According to r²SCAN + spin-orbit coupling, monoclinic C8H7N3O3 (#9) has a spin-splitting energy ΔE (VB) of 0.00 meV and a spin-orbit-induced spin splitting in the conduction band of 0.00 meV.

According to r²SCAN, SrBi2F11 (Ibam) has a visible light transmittance of a 10 nm film of 99 %, a bandwidth of hyperbolic dispersion of 0.40 eV and a mean imaginary dielectric constant ε₂ due to interband transitions at wavelengths of 800 to 2500 nm of 1.0.

According to r²SCAN, Ti2RhPtCu2Al2 (P-4m2) has a Cu 3d PDOS per atom integrated over occupied states of 9.7, a mean energy of the filled copper 3d states measured from the Fermi level of -3.43 eV, an Al 3p PDOS per atom integrated over occupied states of 2.7 and a mean energy of the filled aluminum 3p states measured from the Fermi level of -3.56 eV.

According to r²SCAN, tetragonal Sr2TcO4 (#139) has an absolute value of the nuclear quadrupole coupling constant of technetium of 0.962 MHz and a highest NQR transition frequency for Tc of 0.160 MHz.

According to r²SCAN+rVV10, HgBi2 (C2/c) has a volume per atom of 31.2 Å^3/atom.

At the r²SCAN+rVV10 level, orthorhombic BaZnGeSe4 (#40) shows a m_e* along a of 0.41 m_0, an effective electron mass in the b direction of 0.42 m_0 and a c-axis electron effective mass of 0.46 m_0.

At the r²SCAN level, rhombohedral CeEu3O6 (#148) shows a net magnetic moment μ of 1.90 μ_B/atom.

According to r²SCAN, TiMnRhSi (F-43m) has a conduction-band effective mass of 0.86 m_0.

According to r²SCAN, CaMg6Zn6 (P6/mmm) has a C_abs/V of a small sphere in water (400–700 nm) of 8.6 μm²/μm³ and a C_abs/V of a small sphere in water (700–1350 nm) of 2.4 μm²/μm³.

At the r²SCAN+rVV10 shifted to the HSE06 gap level, monoclinic Tl3NdAc2Te6 (#12) (remark: 4f levels left out) shows a calculated absorption edge offset above E_g of 0.93 eV, a direct absorption edge (α = 10 μm⁻¹) of 2.90 eV, an absorption coefficient at 589 nm from direct transitions of 0.00 per μm and a maximum theoretical PV efficiency for a 0.5-micrometer-thick absorber (direct absorption only) of 8.2 %.

At the r²SCAN level, Pd3Ag13 (Amm2) shows a formation energy of -0.05 eV/atom.

At the r²SCAN level, monoclinic TlSc(SO4)2 (#12) shows an E_above_hull of 0.0 meV/atom, a cohesive energy of the solid of 4.91 eV/atom, a density of 3.91 g cm⁻³ and a ΔH_f (incl. SOC) of -1.994 eV/atom.